Task: estimate the DFT (r2SCAN) result for Ru_{La} in hexagonal lanthanum sesquioxide in #164.
Answer: distance from the Ru atom to its nearest neighbour, O (charge +5) 1.90 Å, displacement of the Ru atom from the lattice site (charge +5) 0.50 Å, distance from the Ru atom to its nearest neighbour, O (charge +3) 1.77 Å, displacement of the Ru atom from the lattice site (charge +3) 0.45 Å, distance from the Ru atom to its nearest neighbour, O (charge +2) 2.00 Å and displacement of the Ru atom from the lattice site (charge +2) 0.26 Å

Q: What does transition-state theory on rev-vdW-DF2//r2SCAN+rVV10 (no better than guessing on published processes) give for the initial uptake of (2,4-dimethylpentadienyl)(ethylcyclopentadienyl)ruthenium after the inhibitor (dimethylamino)trimethylsilane (100 Pa; a layer with a one-molecule gap in each cell wherever it stays, which leaves SiOCH with none) on bare Cu(111) vs. methylated a-SiO2 as a SiOCH model (2.8 nm⁻² Si-CH3, 1.4 nm⁻² OH) (precursor at 10 Pa) (remark: this method missed its lab check on sticking probabilities; first steps on ideal surfaces, not a film's selectivity; one patch of a glass that a learned potential made; the slab may have a lower form; this approach missed its lab check on selectivity; uptake on Cu(111) may be too high; uptake on SiOCH may be too low)?
A: The log10 of the uptake rate on Cu(111) over that on SiOCH (250 °C) is 3.9 and the log10 of the uptake rate on Cu(111) over that on SiOCH (350 °C) is 3.1.

Q: What does PBEsol ΔSCF on r2SCAN+rVV10 geometries give for a C atom (in a molecule with no bond to the surface; bonded to 3 H and Si; one of 6 alike) of intact adsorbed SiMe3(NHSiMe3) on α-cristobalite SiO2(101) with 4.9 single silanols per nm² (coverage 0.61 per nm²) (remark: not checked against measurements)?
A: The core-level C 1s binding-energy shift (relative to C bonded to 3 H and Si in gaseous SiMe3(NHSiMe3)) is -0.22 eV.

Q: What does r2SCAN+rVV10 on rescaled rev-vdW-DF2 geometries give for Mg in place of one Al atom 4.3 Å below the Al/Rh-terminated RhAl(110) surface (remark: the same calculation in rev-vdW-DF2 missed its lab check on pure metals)?
A: The substitution energy (Mg taken from solid Mg, Al returned to solid Al) is 0.86 eV.

Q: What does DD-RSH-CAM give for Re_{In} in zinc blende indium monophosphide (remark: spin-orbit coupling matters here, and is left out; less sure for a partly filled d or f shell)?
A: The transition level above valence band (+1/0) is 0.56 eV and the transition level below conduction band (+1/0) is 0.89 eV.

Q: What does rev-vdW-DF2 give for adsorbed Ir(CH2CHCH2)(CO)3 on Al/Ir-terminated IrAl(110) (remark: some starts fell apart, so it may be short-lived)?
A: The zero-point energy change on adsorption is 0.01 eV, the net Bader charge on the adsorbate is -1.28 e, the work function change on adsorption (one adsorbate per 1.79 nm²) is 0.03 eV and the highest harmonic wavenumber of the adsorbate is 3119 cm-1.

Task: estimate the TASK on r2SCAN geometries result for GaN (P63mc) with Sn on 2.78% of the Ga sites (1.2×10²¹ cm⁻³) (periodic array of neutral dopants, at the undoped r2SCAN lattice, no spin-orbit coupling) (remark: not checked against measurements).
Answer: theoretical band gap of the undoped host 2.987 eV

Q: What does BEEF-vdW on rev-vdW-DF2 geometries give for an ordered monolayer of the carboxylic acid C9H18O2 (R-COOH → RCOO* + H*, R = octyl, H* on a surface anion) on bare monoclinic WO3(001) (3.69 molecules per nm², 2 per cell) (remark: not checked against measurements; protons moved, so the layer isn't quite the equation's product)?
A: The reaction energy per molecule (from the uncoated surface and the gas, negative if favourable) is -1.37 eV.

Q: What does r2SCAN+rVV10 on r2SCAN geometries give for an additional aluminum atom in the amorphous Al3O3N matrix (mean over cells' lowest sites) (remark: not checked against measurements; a learned potential made the glass; a charge between them is left out, as it didn't stay on the guest)?
A: The transition level above valence band (+3/+1) is 2.34 eV.

Q: What does DD-r2SCAN give for interstitial Ir in monoclinic HfO2 in P21/c (net spin 1 μB at charge +2 and 0 μB at charge +1) (remark: the host also self-traps holes; from an extrapolated curve; such barriers missed their lab check, and real ones can be far lower)?
A: The classical capture barrier from the configuration-coordinate curves (hole capture at charge +1) is 1.08 eV.

Q: What does scalar-relativistic CCSD(T) give for a free pair of neutral helium and silicon atoms (lowest electronic state found, relative to the separate atoms) (remark: not checked against measurements)?
A: The interaction energy (0.25 Å apart) is 465.9 eV, the interaction energy (0.3 Å apart) is 331.1 eV, the interaction energy (0.35 Å apart) is 247.6 eV, the interaction energy (0.4 Å apart) is 189.7 eV, the interaction energy (0.45 Å apart) is 146.3 eV and the interaction energy (0.5 Å apart) is 112.6 eV.

Q: What does DFT (LDA) give for polar orthorhombic (Pca21) ZrO2 with Sc on 6.25% of the cation sites and compensating vacancies on 1.56% of the O sites (clamped to the polar phase's (001) plane at -3% biaxial strain, in its own lowest orientation, one quasi-random Zr30Sc2O63 cell) (remark: not checked against measurements)?
A: The shortest edge of the pseudocubic cell is 4.865 Å, the middle edge of the pseudocubic cell is 5.045 Å and the longest edge of the pseudocubic cell is 5.269 Å.